Calculations on a (001) film of YAgS2 (about 12 Å thick (on the ordered crystal's own axes), with O for the outermost S) with r²SCAN yield a computed smallest direct gap of 1.288 eV. With MACE-MPA-0 (machine-learned potential), we obtain for NaLi$_{3}$Ti$_{4}$Ir$_{4}$Sn$_{4}$ [P-43m] a transverse speed of sound in a polycrystal of 2.375 km/s and an elastic Debye temperature of 315.4 K. Calculations on a (10-11)-oriented surface of Ir-Sn compound Ir$_{3}$Sn$_{4}$ [R-3m] (7.1 Å film) with r²SCAN yield a work function of 4.41 eV. With HSE, we obtain for the (110) surface of GaSn2Sb [I-42d] (11.2 Å film) (remark: doubtful: it includes the strain energy of another functional's geometry) a surface energy of 0.61 J/m2. Calculations on a (110)-oriented surface of W-Ag compound WAg [Cmme] (10.3 Å film) with GGA-PBEsol yield a density of states within about 0.2 eV of the Fermi level of 0.598 states/eV per atom. With rVV10, we obtain for a sheet of 2H-NbTe$_{2}$ (2 layers) a work function of 5.23 eV. Calculations on a (100)-oriented surface of Ta-Nb-Ni compound TaNbNi [Fddd] (5.0 Å film) with r²SCAN yield a mean distance to the nearest neighbour of 2.510 Å, a distance between the film's outermost nuclei of 3.820 Å and a shortest distance between two atoms of 2.460 Å. With GGA-PBEsol, we obtain for a (001)-oriented surface of gadolinium cobalt aluminum germanide (Gd$_{2}$CoAl$_{4}$Ge$_{2}$) [I4/mmm] (9.7 Å film) a work function of 2.63 eV. Calculations on HfTeSe$_{4}$ [C2/m] with rVV10 yield a hole mass (harmonic mean over directions) of 0.140 m_e. Calculations on the Cr-Ir compound CrIr$_{3}$ [Pmmn] with HSE yield a density of states within about 0.4 eV of the Fermi level of 0.676 states/eV per atom. Calculations on a (10-11)-oriented surface of strontium magnesium hydride (SrMg$_{2}$H$_{6}$) [P-31m] (10.0 Å film) with PET-OMat-S+D3(BJ) (machine-learned potential) yield a surface energy of 0.57 J/m2. With v2-sregTM, we obtain for Hf substituting for Sc (next to 6 Cl) in Sc7BCl12 [R-3] (1 in 14) a density of states within about 0.4 eV of the Fermi level of 0.375 states/eV per atom.